Simulation summary

Q: What does r2SCAN+D3 give for amorphous As46Si10Se22.4S21.6 (remark: a learned potential made the glass)?
A: The calculated gap without tail states is 1.808 eV.